Calculated properties

Calculations on BaSb2Se4 (No. 14) with r²SCAN+rVV10 yield a band center ε_4p − E_VBM of occupied Se states of -2.24 eV.